Within r2SCAN, an In atom (neighbours O at 2.10, 2.13, 2.15, 2.23, 2.26 and 2.40 Å; nearest metal Zn at 3.07 Å; 4.02 Å from the defect) at an O vacancy holding one H (charge 0; as H on metal; the missing O was bonded to 1 In, 1 Ga and 1 Zn; nearest metals Ga at 1.6 Å, In at 1.8 Å, Ga at 2.6 Å, Ga at 3.5 Å and Ga at 3.6 Å) in amorphous InGaZnO4 (remark: a learned potential made the glass; the structure isn't a minimum in HSE06; this form is never the stable one in HSE06) is found to have a net s spin on the atom (in its PAW sphere) of 0.002 electrons, a net p spin on the atom (in its PAW sphere) of 0.002 electrons and a net d spin on the atom (in its PAW sphere) of 0.001 electrons.

An O atom (neighbours Zn at 1.97 Å (which has 4 O), In at 2.13 Å (5 O), In at 2.20 Å (4 O), In at 2.25 Å (6 O); 3.09 Å from the defect) at an O vacancy holding one H (charge 0; as H on metal; the missing O was bonded to 2 In and 1 Zn; nearest metals Zn at 1.8 Å, In at 2.1 Å, In at 2.4 Å, Zn at 2.9 Å and Ga at 3.6 Å) in amorphous In-Ga-Zn oxide (In:Ga:Zn = 2:1:2) was studied in LAK on r2SCAN geometries (remark: a learned potential made the glass; this form is never the stable one in HSE06), where its net s spin on the atom (in its PAW sphere) equals 0.009 electrons and its net p spin on the atom (in its PAW sphere) equals 0.108 electrons.

Within LAK on r2SCAN geometries, an In atom (neighbours O at 2.13, 2.13, 2.17, 2.21 and 2.23 Å; H at 1.87 Å; nearest metal Ga at 3.12 Å; 1.87 Å from the defect) at interstitial H (charge 0; as H on metal; nearest metals Zn at 1.7 Å, In at 1.9 Å, In at 2.8 Å, Zn at 2.9 Å and Zn at 3.0 Å) in amorphous mixed oxide of indium, gallium and zinc in the atomic proportions 3:1:2 (remark: a learned potential made the glass; the structure isn't a minimum in HSE06; this form is never the stable one in HSE06) is found to have a net s spin on the atom (in its PAW sphere) of 0.000 electrons, a net p spin on the atom (in its PAW sphere) of 0.009 electrons and a net d spin on the atom (in its PAW sphere) of 0.015 electrons.

An In atom (neighbours O at 2.11, 2.14, 2.16, 2.20, 2.22 and 2.28 Å; nearest metal Zn at 2.92 Å; 2.82 Å from the defect) at interstitial H (charge 0; as H on metal; nearest metals Zn at 1.7 Å, In at 2.0 Å, Zn at 2.3 Å, In at 2.8 Å and In at 2.9 Å) in amorphous indium zinc oxide with an atomic In:Zn ratio of 1:2 was studied in r2SCAN (remark: a learned potential made the glass; the structure isn't a minimum in HSE06; this form is never the stable one in HSE06), where its net s spin on the atom (in its PAW sphere) equals -0.001 electrons, its net p spin on the atom (in its PAW sphere) equals -0.002 electrons and its net d spin on the atom (in its PAW sphere) equals -0.001 electrons.